Calculated properties

Task: estimate the scalar-relativistic LDA result for an isolated neutral F–Cl atom pair (collision: head-on, energy: CM frame, electronic state: lowest found) (remark: not checked against measurements).
Answer: classical turning point at 1 eV 1.228 Å, classical turning point at 3 eV 1.182 Å, classical turning point at 10 eV 1.079 Å, classical turning point at 30 eV 0.934 Å, classical turning point at 100 eV 0.745 Å and classical turning point at 300 eV 0.560 Å

Task: estimate the scalar-relativistic LDA result for an isolated pair of neutral Br and Xe atoms (lowest electronic state found, head-on collision, by centre-of-mass energy) (remark: not checked against measurements).
Answer: classical turning point at 1 eV 2.335 Å, classical turning point at 3 eV 2.142 Å, classical turning point at 10 eV 1.855 Å, classical turning point at 30 eV 1.555 Å, classical turning point at 100 eV 1.228 Å and classical turning point at 300 eV 0.943 Å

Task: estimate the scalar-relativistic Hartree-Fock result for an isolated neutral Cl–W atom pair (collision: head-on, energy: CM frame, electronic state: lowest found) (remark: not checked against measurements; lacks spin-orbit coupling, which matters here).
Answer: classical turning point at 1 eV 1.831 Å, classical turning point at 3 eV 1.753 Å, classical turning point at 10 eV 1.586 Å, classical turning point at 30 eV 1.358 Å and classical turning point at 100 eV 1.077 Å

Q: What does scalar-relativistic MP2 give for an isolated pair of neutral V and Ir atoms (lowest electronic state found, head-on collision, by centre-of-mass energy) (remark: not checked against measurements; lacks spin-orbit coupling, which matters here)?
A: The classical turning point at 100 eV is 1.047 Å.